Calculated properties

crystal & symmetry & case & theory & remark & defect formation energy of the +1 charge state for E$_{F}$ at the valence band edge [eV] & defect formation energy of the -1 charge state for E$_{F}$ at the valence band edge [eV] & midgap formation energy [eV] \\
\hline
InAlP2 & P-4m2 & Sn on In's site, in the growth that favours it most, with chemical potentials relative to the elements of 0 eV for Sn and -0.65 eV for In & r2SCAN with HSE06 band edges & not checked against measurements & -0.99 & 3.28 & 0.14 \\